| Crystal | Space group | Theory | Remark | Theoretical minimum direct energy gap [eV] | Theoretical band gap including spin-orbit coupling [eV] |
|---|---|---|---|---|---|
| ErOI | #129 | HSE06+D3 | 4f levels left out | 4.53 | 4.02 |